| formula | space group | functional | result |
|---|---|---|---|
| HgCd₇S₈ | P3m1 | DFT-r2SCAN | frequency of the lowest Γ-point optical mode (negative values denote imaginary frequencies) 17.90 1/cm; lattice thermal conductivity at 300 K, averaged over x, y and z 3.936 W/(m·K); κ_L (⊥ c, 300 K) 4.781 W/(m·K); lattice thermal conductivity parallel to c (300 K) 2.244 W/(m·K); mean κ_lat of the monoisotopic crystal at T = 300 K 4.062 W/(m·K) |
| TiW6 | R-3m | DFT-HSE06 | frequency of the lowest Γ-point optical mode (negative values denote imaginary frequencies) 139.8 1/cm |